{"compound": "2H-aluminum nitride", "system": "(Hf_{Al}–S_{N}) defect complex, charge 0, spin 1, about C3v symmetry, nucleus: Hf with 4 N at 2.10 to 2.45 Å and 1 S at 2.40 Å, part of the defect and with the most spin", "method": "PBEsol on HSE06 geometries", "remark": "hardly checked against measurements for such a metal; the orbital term is left out, and may be large; the isotropic part lacks core polarization", "isotropic hyperfine coupling constant of ¹⁷⁷Hf [MHz]": -20.6, "¹⁷⁷Hf dipolar HFC A_dip (A∥ = A_iso + 2A_dip) [MHz]": 4.35}
{"compound": "Ga_i near the a-HfO2/a-In3GaZn2O8 interface", "system": "0.0 Å into the amorphous In3GaZn2O8 from interface 2, bonded to 4 O at charge +3, bonded to 1 Ga + 3 O at charge +1", "method": "HISS", "remark": "one site in one model; one charge is only metastable; the glass itself may hold the carrier; includes a wider rearrangement of the stack; not converged with the cell's size; the same calculation in HSE06 missed its lab check", "defect level (+3/+1) above E_V of a-In3GaZn2O8 [eV]": 3.68}
{"compound": "W_Mo defect in freestanding single-layer 2H-MoS2 at +4% biaxial strain", "method": "dielectric-dependent range-separated hybrid r2SCAN", "ground-state charge for electron chemical potential at midgap [e]": 0.00, "lone stable charge state [e]": 0.00}
{"compound": "ordered Hf0.5Zr0.5O2", "space_group": "Pc, no. 7", "system": "(La_{Hf}–La_{Zr}) defect complex, polar orthorhombic phase, Hf and Zr in alternate (001) planes, charge -1, spin 1/2, about C1 symmetry, nucleus: Zr with 7 O at 2.03 to 2.26 Å, 2.26 Å from the atom with the most spin", "method": "DD-PBE0 on HSE06 geometries", "remark": "this charge is never the stable one; the defect's images may have set the spin's place", "⁹¹Zr quadrupole coupling constant C_Q [MHz]": -34.4, "integrated spin magnetization in the atom's Voronoi volume [electrons]": -0.004}
{"compound": "transition state of the gas-phase reaction Mo(MeCp)(CO)(NO) + Si(OH)(CH3)(OSiH3)2 → MoH(OSi(CH3)(OSiH3)2)(MeCp)(CO)(NO)", "system": "singlet path; second reactant: a molecular model of a silanol beside a methyl; surface modeled: a low-k organosilicate", "method": "ωB97X-D3(BJ)", "magnitude of the imaginary vibrational frequency [1/cm]": 1347, "carbon–hydrogen interatomic distance for the additional bond joining the reactants [Å]": 1.72, "C-H MBO (additional reactant–reactant bond)": 0.21, "Hirshfeld partial charge summed over the first reactant's atoms [e]": 0.21}
{"compound": "non-crystalline In-Zn oxide of metal composition In:Zn = 1:3", "system": "O atom (bonded to 1 In and 3 Zn; 3.14 Å from the defect) at an O vacancy with one H 3.2 Å away (charge -1; as H on metal; the missing O was bonded to 4 Zn; the metals nearest to the vacant site are Zn at 1.5 Å, Zn at 1.6 Å, Zn at 2.0 Å, Zn at 2.7 Å and Zn at 3.2 Å)", "method": "HSE06 on r2SCAN geometries", "remark": "such values missed their lab check; a learned potential made the glass; it may ionize in a larger cell; metals trap two of the electrons, and in HSE06 such forms are almost never as stable as charge +1", "¹⁷O quadrupole coupling C_Q (eQV_zz/h) [MHz]": 1.85}
{"compound": "silicon-rich hydrogenated amorphous silicon nitride (SiN:H) with 13% H (modelled as Si52N56H16)", "system": "reaction Si-H + H2 → Si-H + H2 of one molecule with one Si-H bond, at one 1.48 Å bond picked for a low product, with the attacked Si bonded to 2 H and 2 N, and the leaving H to 1 Si", "method": "r2SCAN+rVV10", "remark": "barely checked against measurements; the glass is a bond-switching model; other bonds change too; probably about 0.2 eV too low, to judge by coupled cluster on molecules", "transition-state energy relative to the gas-phase molecule and pristine glass [eV]": 2.49, "reaction barrier measured from the molecule's most stable state beside the bond [eV]": 2.51}
{"compound": "6-atom rhenium cluster supported on the bare (10-10) surface of wurtzite ZnO", "method": "r2SCAN+rVV10", "remark": "this method missed its lab check; reactions weren't searched for, so a lower one may exist", "energy of a surface-bond-breaking form relative to the ground-state intact form [eV]": -2.68}
{"compound": "[Au(NO3)(H2O)] = [Au(NO3)(OH)]⁻ + H⁺ in aqueous solution", "system": "ligand, in any protonation state: nitrate", "method": "DLPNO-CCSD(T)/CBS//B3LYP-D4 plus ωB97M-V/SMD solvation with no outer waters and a literature proton hydration energy", "remark": "the same calculation in ωB97M-V/SMD missed its lab check; the method's mean absolute error on like measurements is 4.4 log units", "dissociation constant (pKa, 25 °C)": 4.3}
{"compound": "layered hexagonal AlN, held flat, with Si substituted on 6.25% of cation sites and 2.08% of cation sites left vacant for charge compensation", "system": "in-plane lattice fixed to that of wurtzite (0001) at -2% biaxial strain, one Al44Si3N48 special quasirandom structure", "method": "r2SCAN+rVV10", "remark": "not checked against measurements", "film energy relative to the wurtzite-type film [meV per formula unit]": 557.7}
{"compound": "α-PbO2-type TiO2 supercell (16 formula units) containing 1 S on the O sublattice", "system": "zero applied stress", "method": "HSE06 on r2SCAN+rVV10 geometries", "remark": "the same calculation in r2SCAN+rVV10 missed its lab check; the rutile cell can't hold a distortion that may lower it; these methods wrongly put other TiO2 phases below rutile; the α-PbO2-type cell's phonons weren't tested", "ΔE_tot w.r.t. the rutile-type phase [meV per formula unit]": 8.4}
{"compound": "zero-bias MIM junction of FE Hf0.5Zr0.5O2(001) (Pca2_1) with Mo(110) on both sides", "system": "8 cation monolayers of ordered alloy strained -2% biaxially, misfit taken up by straining the bcc Mo, atomically abrupt interfaces, no domain walls, polarization referred to the cubic fluorite structure", "method": "LDA on r2SCAN+rVV10 geometries", "remark": "not checked against measurements", "out-of-plane electric field in the film (negative when opposite to the polarization) [MV/cm]": 1.4}
{"compound": "reaction of Ni(dmap)2 with CH3 in the gas phase to form Ni(CH3N(CH2)CH2CH(CH3)O)(dmap) + CH4", "system": "dmap: 1-dimethylamino-2-propoxide", "method": "ωB97M-V//ωB97X-D3(BJ)", "remark": "this method missed its lab check on activation energies; spin-contaminated", "298 K activation enthalpy for the doublet channel measured from the separated-reactant asymptote [kJ mol⁻¹]": 47.4}
{"compound": "amorphous In-Ga oxide (In:Ga = 1:1)", "system": "O atom (neighbours In at 2.04 Å (which has 5 O), In at 2.06 Å (6 O), In at 2.10 Å (5 O); 2.69 Å from the defect) at an O vacancy (charge 0; the missing O was bonded to 3 In and 1 Ga; nearest metals In at 1.7 Å, Ga at 1.8 Å, In at 2.2 Å, In at 2.6 Å and Ga at 3.0 Å), 1 eV broadening, energy scale calibrated to ZnO's measured peak", "method": "r2SCAN with half a core hole", "remark": "such values missed their lab check; a learned potential made the glass", "O K-edge absorption onset at a cross section of 0.25 Mb [eV]": 531.24, "centre of gravity of the oxygen K-edge X-ray absorption spectrum over 528–548 eV [eV]": 538.83, "O K-edge XAS peak position (1st of 3 peaks) [eV]": 534.1, "energy of the 2nd of 3 peaks in the O K-edge XANES [eV]": 538.8, "E_peak (O K-edge absorption, peak 3 of 3) [eV]": 545.9}
{"compound": "gas-phase dissociative electron attachment e⁻ + Pt(C2Me2)(CO)2 → Pt(CO)2⁻ + MeC≡CMe", "system": "C2Me2: 2-butyne", "method": "B2GP-PLYP-D3(BJ)//ωB97X-D3(BJ)", "remark": "not checked against measurements", "thermodynamic threshold (T = 0 K) [eV]": 0.43}
{"compound": "non-crystalline Ga-Zn oxide of metal composition Ga:Zn = 1:5", "system": "O atom (bonded to 1 Ga and 3 Zn at 1.83 to 2.14 Å), sample 3, generated by quenching, no defect introduced", "method": "DFT (r2SCAN)", "remark": "such values missed their lab check; a learned potential made the glass", "¹⁷O quadrupole coupling C_Q (eQV_zz/h) [MHz]": -2.55, "quadrupolar asymmetry": 0.82}
{"compound": "bond-breaking step (CH3)3CNH2* → (CH3)3CNH* + hydrogen adatom on molybdenum (110) with a preadsorbed NH density of 10.7 nm⁻²", "system": "periodic surface cell of 1.12 square nanometres", "method": "rev-vdW-DF2", "remark": "this method missed its lab check on clean surfaces' barriers", "forward barrier E_a,fwd, referenced to the adsorbed reactant [eV]": 1.15, "E_TS relative to the gas-phase reactant [eV]": 0.53, "TS energy shift, covered minus clean surface, gas-referenced [eV]": 1.19}
{"compound": "amorphous InGaZnO_x (In/Ga/Zn molar ratio 3/2/1)", "system": "O atom (bonded to 1 In, 1 Ga and 1 Zn; 2.95 Å from the defect) at interstitial H (charge -1; as H on metal; nearest metals Zn at 1.6 Å, In at 1.9 Å, In at 2.8 Å, Ga at 3.1 Å and In at 3.4 Å)", "method": "HSE06 on r2SCAN geometries", "remark": "such values missed their lab check; a learned potential made the glass; usually not the lowest form at this charge; includes a lasting rearrangement of the glass", "¹⁷O quadrupole coupling C_Q (eQV_zz/h) [MHz]": 5.85}
{"compound": "reaction Ti(CH3CH(CH3)O)4* + H* → Ti(CH3CH(CH3)O)3* + CH3CH(CH3)OH* on Si/Ti-terminated Ti5Si3(0001)", "method": "harmonic transition-state theory on optB88-vdW//rev-vdW-DF2", "remark": "the same calculation in rev-vdW-DF2 missed its lab check on barriers; the program warned about an electronic state; the saddle is only one stage's, and another may be higher; a much lower path may exist; DFT didn't follow the whole path", "base-10 logarithm of the per-site forward rate constant in s⁻¹ at 200 °C and unit coverages": -16.0, "base-10 logarithm of the per-site forward rate constant in s⁻¹ at 300 °C and unit coverages": -10.9, "base-10 logarithm of the per-site forward rate constant in s⁻¹ at 400 °C and unit coverages": -7.3, "log10 of the reverse rate constant in s⁻¹ at 300 °C, per site at unit coverages": 0.7}
{"compound": "tantalum nitride", "space_group": "P-6m2, no. 187", "system": "Os_{i} defect", "method": "DFT (r2SCAN)", "remark": "not checked against measurements", "Os defect formation energy (reference: elemental bulk Os) [eV]": 13.13}
{"compound": "titanium trialuminide", "space_group": "I4/mmm, no. 139", "system": "unsupported nanowire of diameter 1.02 nm with its axis along [100], made, Al3Ti-type (D022), 20 atoms per axial period, composition Al15Ti5", "method": "DFT (r2SCAN)", "remark": "not checked against measurements; magnetic here, unlike the bulk, perhaps spuriously", "formation energy per atom relative to the parent bulk crystal at 0 K [eV per atom]": 0.757, "excess energy normalized by the nominal surface area at 0 K [J m-2]": 1.98}
{"compound": "the reaction SiH2Br2* → SiH2Br* + Br* on Si/Ti-terminated C54-TiSi2(131) (axes a < b < c)", "method": "r2SCAN+rVV10//rev-vdW-DF2", "remark": "not checked against measurements; an adsorbate has partly split", "reaction energy E_rxn, non-interacting separate adsorbates [eV]": -1.12}
{"compound": "gaseous Te(OH)", "system": "name: hydroxotellurium", "method": "binary-encounter-Bethe (BEB) theory on Hartree-Fock orbitals with an ωB97M-V threshold", "remark": "this method missed its lab check", "peak electron-impact total ionization cross section (TICS) [Å²]": 6.72}
{"compound": "Ga–O bond cleavage in GaCl2(H2O)-OGa(OH)2(H2O) (a cluster model of Ga2O3) by HF in aqueous solution", "system": "plus 3 explicit H2O, etchant conc. 1 M, route beginning with attachment of the incoming group to the metal", "method": "r2SCAN-D4/SMD//B3LYP-D4", "remark": "this method missed its lab check; includes the metal's uptake of water; the metal may hold too few waters; forms with a further bridge, which can be much lower, were left out", "Gibbs free energy of the reactant complex relative to the separated reactants at 25 °C [kJ mol⁻¹]": -16.5, "free energy of the Ga–F bond-forming transition state TS1 relative to the isolated reactants at 25 °C [kJ mol⁻¹]": 0.4, "ΔG(separated reactants → intermediate) at 25 °C, with the bond still intact and a new ligand other than water on the metal [kJ mol⁻¹]": -26.3, "G(TS2) − G(separated reactants) for the Ga–O bond-breaking step at 25 °C [kJ mol⁻¹]": -1.4, "ΔG of the product complex vs. separated reactants (25 °C) [kJ mol⁻¹]": -14.3}
{"compound": "titanium carbide", "space_group": "Fm-3m, no. 225", "system": "Be diffusion via vacancies, on the C sublattice, in a pair with one C vacancy", "method": "RPBE on r2SCAN geometries", "remark": "the same calculation in r2SCAN missed its lab check", "extrinsic diffusion activation energy (fixed vacancy concentration) [eV]": 1.72}
{"compound": "magnesium and zirconium co-doped Al0.75Sc0.25N, rocksalt phase, at 8.33% and 8.33% of the cation sites, respectively", "system": "unstressed, disorder represented by a single Al28Sc12Zr4Mg4N48 quasirandom cell", "method": "DFT (LDA)", "remark": "the same calculation in r2SCAN+rVV10 missed its lab check", "energy above the wurtzite phase [meV per formula unit]": -34.6}
{"compound": "Ge(110), with one F on each top Ge atom", "system": "etch step (*Ge)GeF3 + H(g) → *Ge• + GeHF3(g) (H• breaking the last Ge-Ge back bond; once the site has reacted with 2 F2), 1.36 nm² cell", "method": "HSE06-D3(BJ)//r2SCAN+rVV10 with a ωB97M-V cluster correction", "remark": "not checked against measurements", "reactant adsorption energy before reaction (negative means binding) [eV]": 0.02}
{"compound": "amorphous In-Zn oxide (In:Zn = 1:1)", "system": "O atom (bonded to 3 In and 1 Zn at 1.99 to 2.29 Å), defect-free, quenched sample 5", "method": "DFT (r2SCAN)", "remark": "such values missed their lab check; a learned potential made the glass", "¹⁷O quadrupole coupling C_Q (eQV_zz/h) [MHz]": 2.86, "quadrupolar asymmetry": 0.64}
{"compound": "polar orthorhombic (Pca21) ZrO2 with Al on 6.25% of the cation sites and H on 3.12% of the anion sites", "system": "stress-free, one quasi-random Zr30Al2O62H2 cell", "method": "HSE06 on r2SCAN+rVV10 geometries", "remark": "not checked against measurements", "calculated E_gap (counting any defect levels) [eV]": 5.27}
{"compound": "third intermediate in the aqueous cleavage of the Ti-N bond of Ti(NH2)3-NHTi(NH2)3 (a cluster model of a nitrogen-rich nitride of Ti) by HO2⁻ (keeping its O-O bond)", "system": "3 further explicit waters, etchant at 1 mol/L, a path on which the metal first binds the new group; at this point: with the bond whole and a new group other than water on the metal", "method": "ωB97M-V/SMD//B3LYP-D4", "WBI of the Ti–N bond to the leaving group": 0.50, "net atomic charge of the titanium centre from intrinsic atomic orbitals [e]": 1.30, "IAO partial charge of the leaving nitrogen atom [e]": -0.94}
{"compound": "hydrogen-occupied oxygen vacancy (one H) in a-In-Ga-Sn-O, metal atomic ratio In:Ga:Sn = 1:1:1", "system": "E_F at the CBM, chemical potentials referenced to ½O2 and ½H2", "method": "HSE06 (relaxed in HSE06)", "remark": "a learned potential made the glass; not checked against measurements", "site-to-site standard deviation of the formation energy in charge state +1 [eV]": 0.22}
{"compound": "orthorhombic perovskite lead zirconate", "space_group": "Pbam, no. 55", "system": "S_{O} defect, on the Wyckoff 4f site (2 Zr neighbours, mean 2.05 Å), under the most favourable growth conditions, Δμ_S = -0.92 eV and Δμ_O = -2.09 eV", "method": "r2SCAN with HSE06 band edges", "remark": "a lower state may be missing; not checked against measurements", "formation energy at the VBM for charge state -2 [eV]": 9.48, "formation energy ΔE_f with the Fermi level at the center of the bandgap [eV]": 2.05}